{"compound": "HfCp(NH) adsorbed on Hf/N-terminated HfN(100)", "method": "rev-vdW-DF2", "remark": "the program warned about an electronic state", "Hf-N bond length within the adsorbate [Å]": 2.00}